Computed values

With r2SCAN, we obtain for CaPb$_2$PuO$_6$ (space group P2$_1$/c) a site moments (Pu) of 1.92 μB.
Calculations on Sc6AlSn2 (space group P-62m) with r2SCAN yield a site moments (Al) of -0.07 μB and a site moments (Sn) of -0.06 μB.
Calculations on K$_2$AgS$_8$O$_{26}$ (space group P$\bar{1}$) with r2SCAN yield a site moments (Ag) of 0.47 μB.
Calculations on CuNiV$_4$O$_{12}$ (space group C2) with r2SCAN+U yield a site moments (Cu) of 0.74 μB and a site moments (Ni) of 1.68 μB.
Calculations on FeCoGeSi (space group P2$_1$) with r2SCAN yield a site moments (Fe) of 1.23 μB, a site moments (Co) of 0.39 μB, a site moments (Ge) of -0.05 μB and a site moments (Si) of -0.05 μB.
With r2SCAN+rVV10, we obtain for K$_3$Ce$_2$PaTe$_6$ (space group C2/m) a site moments (Ce) of 1.15 μB and a site moments (Pa) of 1.46 μB.
With r2SCAN, we obtain for Np$_2$CmO$_6$ (space group P$\bar{3}$m1) a site moments (Np) of 2.24 μB and a site moments (Cm) of 6.43 μB.
With r2SCAN+U, we obtain for CeCr(AsO$_4$)$_2$ (space group P$\bar{3}$) a site moments (Ce) of 0.98 μB and a site moments (Cr) of 2.42 μB.
With r2SCAN, we obtain for Fe$_2$NiPd$_6$ (space group Fmmm) a site moments (Fe) of 3.47 μB and a site moments (Ni) of 0.91 μB.
Calculations on CrSnGeO6 (space group P42nm) with r2SCAN+U yield a site moments (Cr) of 1.78 μB.
Calculations on AcUPu$_2$O$_8$ (space group Pmmm) with r2SCAN yield a site moments (U) of 0.76 μB and a site moments (Pu) of 3.73 μB.
Calculations on La$_5$Pb$_3$C (space group P6$_3$/mcm) with r2SCAN yield a site moments (Pb) of 0.05 μB and a site moments (C) of 0.06 μB.